Computed values

Compound & System & Functional & Remark & Result \\
\hline
bond-breaking step NH3* → NH2* + H* on fluorine-precovered iridium (111), 7.8 F nm⁻² & cell cross-section 1.03 nm^2 & r²SCAN+rVV10//rev-vdW-DF2 & not checked against measurements & reaction energy (each species adsorbed separately) 1.25 eV \\
ring opening of adsorbed cyclo[CCCH(O)CHCHCH] to CCHCHCHCH(C)O* on Ru(10-15) & - & rev-vdW-DF2 & not checked against measurements & reaction energy (each species adsorbed separately) -0.41 eV \\
bare W(110) surface & reaction MoCl5 → MoCl4* + Cl* at a full inhibitor layer of diethyl sulfide (bound by Et2S → C2H5S* + C2H5*; 2.7 per nm²), simulation cell cross-section 1.48 nm² & optB88-vdW//r²SCAN+rVV10 & not checked against measurements; the inhibitors move aside, over an unknown barrier & reaction energy (from the separated reactants to the adsorbed products) -2.69 eV \\
N(CH3)2(a) + NH3(a) → HN(CH3)2(a) + NH2(a) on a Mo(321) surface & - & rev-vdW-DF2 & not checked against measurements & reaction energy (each species adsorbed separately) -0.09 eV \\
OH-terminated a-WO3 (4.1 OH/nm²) as a model for tungsten native oxide & reaction [C2H3O2]* + HfCl4 → Cl* + [C2H3O2]HfCl3 at a full inhibitor layer of acetic acid (bound by AcOH + OH* → C2H3O2* + H2O; 3.4 per nm²), simulation cell cross-section 1.46 nm² & rev-vdW-DF2//r²SCAN+rVV10 & not checked against measurements; one patch of a glass that a learned potential made & reaction energy (from the separated reactants to the adsorbed products) -0.69 eV; reaction energy (from the separated reactants to the separated products) -0.04 eV \\
Br ligand loss on Al/Sc-terminated Al3Sc(111) (Al(CH3CH(CH2)CH3)Br2* → Al(CH3CH(CH2)CH3)Br* + Br*) & - & optB88-vdW//rev-vdW-DF2 & this method puts whole depositions too far uphill & reaction energy (each species adsorbed separately) -0.14 eV \\
the reaction NH3* + F* → NH2* + HF* on Ru/Si-terminated CsCl-type RuSi(110) & - & optB88-vdW//rev-vdW-DF2 & not checked against measurements & reaction energy (each species adsorbed separately) 1.41 eV \\
amorphous Al2O3 surface bearing 7.2 OH groups per nm² & reaction O-H* + Mo(NtBu)2(NMe2)2 → O-Mo(NtBu)2(NMe2)* + HNMe2 (Mo(NtBu)2(NMe2)2 = bis(tert-butylimido)bis(dimethylamido)molybdenum) at a full inhibitor layer of acetylacetone (enol) (bound by Hacac + OH* → C5H7O2* + H2O; 3.6 per nm²), simulation cell cross-section 1.11 nm² & ωB97M-V//r²SCAN+rVV10 & not checked against measurements; a surface atom is drawn up, over an unknown barrier; one patch of a glass that a learned potential made; the slab has a lower form & reaction energy (from the separated reactants to the adsorbed products) -0.19 eV; reaction energy (from the separated reactants to the separated products) -0.48 eV \\